First-principles data

Compound, Symmetry, System, Theory, "HSE06 ionization energy of the deepest defect level, measured from the nearer band edge [eV]", Interstitial H donor level below the CBM (HSE06) [eV], HSE06 formation energy of H_i⁺ at the VBM (H2 gas reference) [eV]
CeHf3O8, "P-1, No. 2", H in an interstitial position, the study of a defect in HSE06 (with r2SCAN's lattice and size correction), 0.76, 0.76, -2.03